At the rev-vdW-DF2//r2SCAN+rVV10 level, H2 adsorbed on amorphous SiO2 with 4.1 OH per nm², carrying the product of O-H* + Ru(tmm)(CO)3 → O-Ru(CO)3(tmm·H)* (1.45 nm² cell) (remark: not checked against measurements; one patch of a glass that a learned potential made; the slab has a lower form) shows an E_ads of the molecule (negative = bound) of -0.09 eV.